Computed values

At the ωB97X-D3(BJ) level, the product complex of the gas-phase ligand exchange Al(CH3)2Cl + Al(N(CH3)2)3 → Al(N(CH3)2)(CH3)2 + Al(N(CH3)2)2Cl (singlet) shows a length of the Al–Cl bond that is cleaved in the reaction of 4.38 Å, a Mayer bond order of the Al–Cl bond broken in the reaction of 0.00, a length of the Al–N bond that is cleaved in the reaction of 1.94 Å, a Mayer bond order of the Al–N bond broken in the reaction of 0.70, a d(Al–N) for the bond formed by the reaction of 1.97 Å and an aluminum-nitrogen bond order from Mayer analysis for the bond that the reaction forms of 0.60.